WSF₄⁻(g) → WSF₃(g) + F⁻(g) was studied in ωB97M-V//ωB97X-D3(BJ) (remark: not checked against measurements), where its dissociation energy at 0 K equals 4.44 eV.
the gas-phase dissociation Cu(acac)(NH3)⁺ → Cu(NH3)⁺ + acac (acac: acetylacetonato) was studied in ωB97M-V//ωB97X-D3(BJ) (remark: not checked against measurements; the double hybrid and the other functionals disagree), where its dissociation energy at 0 K equals 3.15 eV.
Within ωB97M-V//ωB97X-D3(BJ), the gas-phase dissociation SiHClBrI⁺ → SiHBrI⁺ + Cl (remark: not checked against measurements) is found to have a dissociation energy at 0 K of 2.32 eV.
Zr(O)H⁻(g) → ZrO⁻(g) + H(g) was studied in ωB97M-V//ωB97X-D3(BJ) (remark: not checked against measurements), where its dissociation energy at 0 K equals 2.83 eV.
Within ωB97M-V//ωB97X-D3(BJ), TaI₂⁻(g) → TaI⁻(g) + I(g) (remark: not checked against measurements; includes a large, rough spin-orbit shift; a ground state's spin is unsure) is found to have a dissociation energy at 0 K of 3.97 eV.
Within ωB97M-V//ωB97X-D3(BJ), the gas-phase dissociation Fe(CO)3(SMe2)⁻ → Fe(CO)2(SMe2)⁻ + CO (remark: not checked against measurements; spin-contaminated) is found to have a dissociation energy at 0 K of 1.82 eV.
Within ωB97M-V//ωB97X-D3(BJ), gas-phase decomposition of the SnF₂(OH)⁻ anion to OH⁻ and neutral SnF₂ (remark: not checked against measurements) is found to have a dissociation energy at 0 K of 3.61 eV.
Within ωB97M-V//ωB97X-D3(BJ), the gas-phase dissociation Nb(NtBu)(OH)3⁻ → Nb(NtBu)(OH)2⁻ + OH (remark: not checked against measurements) is found to have a dissociation energy at 0 K of 4.27 eV.
Within ωB97M-V//ωB97X-D3(BJ), the gas-phase dissociation Zn(OH)(acac)⁺ → Zn(OH) + acac⁺ (rearranged) (acac: acetylacetonato) (remark: not checked against measurements) is found to have a dissociation energy at 0 K of 3.80 eV.
SiHFI⁻(g) → SiFI(g) + H⁻(g) was studied in ωB97M-V//ωB97X-D3(BJ) (remark: not checked against measurements), where its dissociation energy at 0 K equals 3.51 eV.
the gas-phase dissociation AlCl2(NEtMe)⁺ → AlCl2 + NEtMe⁺ (rearranged) was studied in ωB97M-V//ωB97X-D3(BJ) (remark: not checked against measurements), where its dissociation energy at 0 K equals 0.93 eV.
the gas-phase dissociation GaH(OEt)⁺ → GaH + OEt⁺ (rearranged) was studied in ωB97M-V//ωB97X-D3(BJ) (remark: not checked against measurements), where its dissociation energy at 0 K equals 1.59 eV.
the gas-phase dissociation Ru(PhEt)(chd)⁺ → Ru(chd) + PhEt⁺ (PhEt: ethylbenzene, chd: 1,3-cyclohexadiene) was studied in ωB97M-V//ωB97X-D3(BJ) (remark: not checked against measurements), where its dissociation energy at 0 K equals 5.66 eV.
Within ωB97M-V//ωB97X-D3(BJ), the gas-phase dissociation ZnEt(NCO)⁺ → Zn(NCO)⁺ + C2H5 (remark: not checked against measurements) is found to have a dissociation energy at 0 K of 2.31 eV.
the gas-phase reaction Si(OSiH₃)⁻ → Si + SiH₃O⁻ was studied in ωB97M-V//ωB97X-D3(BJ) (remark: not checked against measurements), where its dissociation energy at 0 K equals 2.72 eV.
the gas-phase dissociation Ir(EtCp)(CO)⁻ → Ir(CO) + EtCp⁻ was studied in ωB97M-V//ωB97X-D3(BJ) (remark: not checked against measurements), where its dissociation energy at 0 K equals 3.06 eV.